First-principles data

Task: estimate the r2SCAN result for GeSbTe3 (R3m) (-0.8% uniaxial strain along [1-100]).
Answer: electronic DOS in a window of about ±0.2 eV centered on the Fermi energy 0.454 states/eV per atom

Task: estimate the HSE06 result for Cu3Pt4 (R3).
Answer: electronic DOS in a window of about ±0.2 eV centered on the Fermi energy 0.532 states/eV per atom, Voigt–Reuss–Hill shear modulus 61.54 GPa, Hill Young's modulus EH 167.9 GPa, C11 306.5 GPa, C12 162.4 GPa and C13 151.1 GPa

Q: What does r2SCAN+rVV10 give for NiRh3Ca2 (R-3m) (-1% uniaxial strain along [1-100])?
A: The electronic DOS in a window of about ±0.2 eV centered on the Fermi energy is 0.808 states/eV per atom, the strain energy is 0.842 meV/atom and the uniaxial stress (tension positive) is -1.582 GPa.

Q: What does LDA give for Zn2AuBa (R-3m)?
A: The electronic DOS in a window of about ±0.2 eV centered on the Fermi energy is 0.675 states/eV per atom and the average band velocity magnitude at EF is 5.260 10⁵ m/s.

Q: What does vdW-DF3-opt1 give for CoVGe (P6_3/mmc) (-2.4% biaxial strain in the (0001) plane) (remark: doubtful: the average over energy may be far from the value at the Fermi level itself, and can even change the other way)?
A: The electronic DOS in a window of about ±0.2 eV centered on the Fermi energy is 1.035 states/eV per atom.

Q: What does HSEsol+SOC give for Al2CuRhTi2 (P-6m2)?
A: The electronic DOS in a window of about ±0.2 eV centered on the Fermi energy is 0.544 states/eV per atom.

Q: What does HISS give for CuPd3Mn4 (P4/mmm) (remark: not the ground state; doubtful)?
A: The electronic DOS in a window of about ±0.2 eV centered on the Fermi energy is 0.286 states/eV per atom and the spin polarization ratio near the Fermi energy is -7.48 %.

Q: What does BEEF-vdW give for InNi6Mo (P4/mmm)?
A: The electronic DOS in a window of about ±0.2 eV centered on the Fermi energy is 0.952 states/eV per atom.

Task: estimate the mTASK result for In2AuTi (P4/mmm) (-2.4% uniaxial strain along [001]).
Answer: electronic DOS in a window of about ±0.2 eV centered on the Fermi energy 0.511 states/eV per atom and average band velocity magnitude at EF 4.765 10⁵ m/s

Task: estimate the OFR2 result for CdPt5P (P4/mmm).
Answer: electronic DOS in a window of about ±0.2 eV centered on the Fermi energy 0.427 states/eV per atom

Q: What does r2SCAN+rVV10 give for Fe2Ir2CaSrSi4 (C222) (on the lattice of SrCaIr2Fe2Ge4)?
A: The electronic DOS in a window of about ±0.2 eV centered on the Fermi energy is 0.616 states/eV per atom.

Q: What does PBEsol give for Sc2LuS3 (P-3m1)?
A: The electronic DOS in a window of about ±0.2 eV centered on the Fermi energy is 0.464 states/eV per atom, the Voigt–Reuss–Hill shear modulus is 57.20 GPa, the Hill Young's modulus EH is 146.2 GPa, the C11 is 183.0 GPa, the C12 is 56.44 GPa and the C13 is 89.32 GPa.

Task: estimate the MS-PBEl result for BaSr3SnGe3 (Pmm2).
Answer: electronic DOS in a window of about ±0.2 eV centered on the Fermi energy 0.311 states/eV per atom

Task: estimate the HSE03+SOC result for ZrHfCa2SbP3 (Pm).
Answer: electronic DOS in a window of about ±0.2 eV centered on the Fermi energy 0.121 states/eV per atom

Q: What does r2SCAN give for AgYMg2 (F-43m)?
A: The electronic DOS in a window of about ±0.2 eV centered on the Fermi energy is 0.535 states/eV per atom, the average band velocity magnitude at EF is 4.655 10⁵ m/s, the orientationally averaged unscreened plasma frequency is 3.850 eV and the direction-averaged ρλ is 18.38 10⁻¹⁶ Ω m².

Task: estimate the HSE06 result for Mg2ScCu3 (P4/mmm) (on the lattice of Mg2ScPd3).
Answer: electronic DOS in a window of about ±0.2 eV centered on the Fermi energy 0.356 states/eV per atom

Q: What does LDA give for Ga2ZnIr2Mg (P-3m1)?
A: The electronic DOS in a window of about ±0.2 eV centered on the Fermi energy is 0.353 states/eV per atom.

Q: What does LDA (VWN) give for Cu2SbTe (P-6m2)?
A: The electronic DOS in a window of about ±0.2 eV centered on the Fermi energy is 0.460 states/eV per atom.

Q: What does r2SCAN+rVV10 give for TiPdSi (P-62m)?
A: The electronic DOS in a window of about ±0.2 eV centered on the Fermi energy is 0.510 states/eV per atom.

Q: What does HSE06 give for AlAgPtPd (I4/mmm)?
A: The electronic DOS in a window of about ±0.2 eV centered on the Fermi energy is 0.210 states/eV per atom.

Q: What does PBEsol give for CuNiSr2Sb2 (P-6m2) (+1.2% biaxial strain in the (0001) plane)?
A: The electronic DOS in a window of about ±0.2 eV centered on the Fermi energy is 0.640 states/eV per atom, the strain energy is 3.569 meV/atom and the average in-plane normal stress (+ tensile, − compressive) is 1.808 GPa.

Q: What does optB86b-vdW give for Co2Pt2NiAl (P4mm)?
A: The electronic DOS in a window of about ±0.2 eV centered on the Fermi energy is 1.010 states/eV per atom, the spin polarization ratio near the Fermi energy is -46.79 % and the largest atomic spin magnetic moment is 1.844 μ_B.

Q: What does BEEF-vdW give for Rh2Ti (Cmmm)?
A: The electronic DOS in a window of about ±0.2 eV centered on the Fermi energy is 0.731 states/eV per atom.

Task: estimate the PBEsol result for ZnNiLa2 (Amm2) (+1.5% biaxial strain in the (001) plane).
Answer: electronic DOS in a window of about ±0.2 eV centered on the Fermi energy 1.037 states/eV per atom, average band velocity magnitude at EF 2.332 10⁵ m/s, strain energy 1.725 meV/atom and average in-plane normal stress (+ tensile, − compressive) 0.862 GPa